Simulation summary

optB88-vdW//r2SCAN+rVV10 predicts that the reaction [CHO2]* + Ru(tmm)(CO)3 → [CHO2]Ru(tmm)(CO)2* + CO (Ru(tmm)(CO)3 = tricarbonyl(trimethylenemethane)ruthenium) at a full inhibitor layer of HCOOH (bound by HCOOH + OH* → CHO2* + H2O; 4.1 per nm²) on amorphous SiO2 with 4.1 OH per nm² (1.45 nm² cell) (remark: not checked against measurements; one patch of a glass that a learned potential made; the separated products may be too high; the slab has a lower form) has a reaction energy (from the separated reactants to the separated products) of 1.12 eV.

HSE06-D3(BJ)//r2SCAN+rVV10 gives the etch step H(g) → H (on its neighbour Ge), with the surface's Ge-Ge parted (the first reaction of H• near the Si-Ge back bond of (*Ge)(*Si)SiH2; once the site has reacted with 1 H2) on Si$_{0.5}$Ge$_{0.5}$(100)-(2×1), with one H on each dimer atom (at a site where one Ge atom starts bonded to Si at 2.39, Ge at 2.43, Ge at 2.44, Ge at 2.45 Å, 1.22 nm² cell) (remark: not checked against measurements; one random arrangement of the alloy) a reaction energy (from the separated reactants to the product) of -0.79 eV.

rev-vdW-DF2 predicts that surface decomposition of SiBr$_{2}$N(CH$_{3}$)$_{2}$* to SiBrN(CH$_{3}$)$_{2}$* + Br* on the Si termination of TaSi$_{2}$(10-12) (remark: not checked against measurements) has a reaction energy (each species adsorbed separately) of -0.43 eV.

rev-vdW-DF2 gives the dissociation of Si$_{2}$H$_{6}$* into SiH$_{3}$SiH$_{2}$* and H* on the Si-terminated TiSi(210) surface (lattice parameters b < c < a) (remark: not checked against measurements; an adsorbate has partly split) a reaction energy (each species adsorbed separately) of -0.30 eV.

RPBE//rev-vdW-DF2 predicts that the Nb(CH$_{2}$)* → Nb* + CH$_{2}$* step on silicon-terminated NbSi$_{2}$(10-12) (remark: this method puts whole depositions too far uphill; the surface itself rearranges) has a reaction energy (each species adsorbed separately) of 0.08 eV.

optB88-vdW//r2SCAN+rVV10 predicts that the reaction [C5H6O2]H* + Ru(EtCp)(dmpd) → [C5H6O2]Ru(EtCp)* + Hdmpd (Ru(EtCp)(dmpd) = (2,4-dimethylpentadienyl)(ethylcyclopentadienyl)ruthenium) at a full inhibitor layer of acetylacetone (enol) (bound by Hacac → C5H7O2* + ½ H2; 2.5 per nm²) on clean (0001) facet of Ru (1.57 nm² supercell) (remark: not checked against measurements) has a reaction energy (from the separated reactants to the adsorbed products) of -0.25 eV and a reaction energy (from the separated reactants to the separated products) of 0.67 eV.

r2SCAN on r2SCAN+rVV10 geometries gives the reaction Al-N + HCl → Al-Cl + H-N of one molecule with one Al-N bond in glassy AlN (single 1.85 Å bond chosen for low E$_{TS}$, 4 N around the attacked Al and 4 Al around the leaving N, whose other bonds make 88°, 92° and 113° with this one) (remark: the same calculation in r2SCAN+rVV10 missed its lab check on reaction energies; a learned potential made the glass; other bonds change too; the search is unsure in glasses with a metal; the molecule falls apart with no barrier; the attacked bond doesn't fully break) a reaction energy (from the free gas and the empty glass, negative if favourable) of -0.20 eV.

r2SCAN+rVV10//rev-vdW-DF2 gives the reaction cyclo[C(CH2CH3)CH2CH2CH2CH]* → cyclo[C(CH2CH3)CH2CH2CHCH]* + H* on Rh(111) (remark: not checked against measurements; the slab's lower magnetic state isn't used) a reaction energy (each species adsorbed separately) of -0.49 eV.

rev-vdW-DF2//r2SCAN+rVV10 gives the reaction [C2H5S]* + Hf(NMe2)4 → NMe2* + [C2H5S]Hf(NMe2)3 (Hf(NMe2)4 = tetrakis(dimethylamido)hafnium) at a full inhibitor layer of ethanethiol (bound by EtSH + OH* → C2H5S* + H2O; 3.3 per nm²), less one molecule per cell, on a-HfO$_{2}$ slab with 6.7 surface OH per nm² (1.19 nm² supercell) (remark: not checked against measurements; in the adsorbed product the ligand only bridges to the surface; one patch of a glass that a learned potential made) a reaction energy (from the separated reactants to the adsorbed products) of -0.81 eV.

r2SCAN+rVV10 gives the etch step HF(g) → F (on 3 Y) + H (on 1 O) (HF splitting its H-F bond, starting over Y and O) on clean bixbyite Y$_{2}$O$_{3}$(111) (1.94 nm² surface cell) (remark: not checked against measurements) a reaction energy (from the separated reactants to the product) of -3.07 eV.

rev-vdW-DF2 gives the reaction Mo(CH2CHCH2)(CO)2* → Mo(CH2CHCH2)(CO)* + CO* on Mo(110) (remark: this method puts whole depositions too far uphill) a reaction energy (each species adsorbed separately) of 0.08 eV.

rev-vdW-DF2//r2SCAN+rVV10 predicts that the reaction SiMe2(NMe2)2 → SiMe2(NMe2)* + NMe2* (SiMe2(NMe2)2 = bis(dimethylamino)dimethylsilane) on amorphous MoO$_{3}$, OH coverage 4.1 nm⁻² (native MoOx model) (1.46 nm² supercell) (remark: not checked against measurements; one patch of a glass that a learned potential made) has a reaction energy (from the separated reactants to the adsorbed products) of -1.40 eV.

r2SCAN+rVV10//rev-vdW-DF2 gives AlH$_{2}$Cl* -> AlH$_{2}$* + Cl* on γ-TiAl(110) with Al termination (remark: this method puts whole depositions too far uphill; a bond is so stretched that an adsorbate may be little more than its pieces; the slab's lower magnetic state isn't used) a reaction energy (each species adsorbed separately) of 0.54 eV.

r2SCAN+rVV10//rev-vdW-DF2 gives MoI$_{4}$(a) + H(a) → MoI$_{3}$(a) + HI(a) on Mo$_{5}$Si$_{3}$(110) (Si-terminated) (remark: this method puts whole depositions too far uphill) a reaction energy (each species adsorbed separately) of -0.42 eV.

RPBE//rev-vdW-DF2 predicts that the fragmentation of adsorbed SiCl$_{2}$N(CH$_{3}$)$_{2}$ into N(CH$_{3}$)$_{2}$ and SiCl$_{2}$ adspecies on Si-terminated NiSi$_{2}$(111) (remark: not checked against measurements) has a reaction energy (each species adsorbed separately) of 0.15 eV.

r2SCAN+rVV10 predicts that the reaction Hhfac → hfac* + H* (by O-H scission; Hhfac = hexafluoroacetylacetone (enol)) on bare Cu(111) (0.88 nm² cell) (remark: not checked against measurements) has a reaction energy (from the separated reactants to the adsorbed products) of -1.12 eV.

optB88-vdW//rev-vdW-DF2 predicts that the reaction Zn(acac)* → Zn* + acac* on Co(0001) (acac: acetylacetonate) (remark: this method puts whole depositions too far uphill) has a reaction energy (each species adsorbed separately) of -0.03 eV.

r2SCAN+rVV10 predicts that the reaction Si-N + H2O → Si-OH + H-N of one molecule with one Si-N bond in amorphous SiCN:H with a hydrogen content of 21 at.% (simulation cell Si$_{46}$N$_{32}$C$_{26}$H$_{28}$) (3-bond average, typical sites) (remark: this method missed its lab check on reaction energies; the glass is a bond-switching model; this glass's gap and easiest reactions may be those of defects; many such bonds gave no path; at some sites the attacked bond doesn't fully break) has a reaction energy (from the free gas and the empty glass, negative if favourable) of 0.95 eV.

rev-vdW-DF2//r2SCAN+rVV10 predicts that the reaction MoCl5 → MoCl4* + Cl* at a full inhibitor layer of trimethoxy(propyl)silane (bound by Si(nPr)(OMe)3 + H* → SiC5H13O2* + CH4O; 2.0 per nm²) on a-TiO$_{2}$ slab with 4.1 surface OH per nm² (1.46 nm² supercell) (remark: not checked against measurements; one patch of a glass that a learned potential made) has a reaction energy (from the separated reactants to the adsorbed products) of -1.19 eV.

RPBE//rev-vdW-DF2 gives the reaction Cu(cod)* → Cu* + cod* on Al-terminated θ-CuAl2(001) (cod: 1,5-cyclooctadiene) (remark: this method puts whole depositions too far uphill; the surface itself rearranges) a reaction energy (each species adsorbed separately) of -0.15 eV.

rev-vdW-DF2 predicts that the fragmentation of the adsorbed aluminum amidinate Al(Me-amd)(CH$_{3}$)$_{2}$ into adsorbed Al(Me-amd)(CH$_{3}$) and adsorbed CH$_{3}$ on CoAl(110) terminated by a plane of aluminum and cobalt atoms (Me-amd: N,N'-dimethylacetamidinate) (remark: this method puts whole depositions too far uphill; a bond is so stretched that an adsorbate may be little more than its pieces) has a reaction energy (each species adsorbed separately) of -0.33 eV.

PBE0-D3(BJ) on r2SCAN+rVV10 geometries predicts that the reaction Si-OH + NH3 → Si-NH2 + H2O of one molecule with one Si-OH bond in OH-containing amorphous SiO$_{2}$ (OH/Si molar ratio 1/6, cell composition Si$_{36}$O$_{75}$H$_{6}$) (3-bond average, typical sites) (remark: the same calculation in r2SCAN+rVV10 missed its lab check on reaction energies; the glass is a bond-switching model) has a reaction energy (from the free gas and the empty glass, with the by-product removed to the gas, negative if favourable) of 0.41 eV.

rev-vdW-DF2//r2SCAN+rVV10 gives the ligand transfer F* + Zn(C2H5)2 → C2H5* + ZnF(C2H5), which hands C2H5 to a top Zn atom (originally bonded to 4 F and 1 O) on fluorinated wurtzite ZnO(10-10) with 11.9 F/nm² (1.34 nm² surface cell) (remark: not checked against measurements; other bonds change too; the surface is metastable, as it has a lower form) a reaction energy (from the separated reactants to the separated products) of 0.19 eV, a reaction energy (from the separated reactants to the adsorbed products, before desorption) of -0.40 eV and a desorption energy of the gaseous product of 0.59 eV.

rev-vdW-DF2 on r2SCAN+rVV10 geometries gives the reaction Si-H + H2O → Si-OH + H2 of one molecule with one Si-H bond in amorphous H$_{12}$Si$_{108}$ (a-Si:H, 10 at.% H) (at one 1.49 Å bond picked as typical, with the attacked Si bonded to H at 1.49, H at 1.49, Si at 2.34 and Si at 2.36 Å, and the leaving H to 1 Si) (remark: the same calculation in r2SCAN+rVV10 missed its lab check on reaction energies; a learned potential made the glass; some cells of the glass have a lower form) a reaction energy (from the free gas and the empty glass, with the by-product removed to the gas, negative if favourable) of -0.55 eV.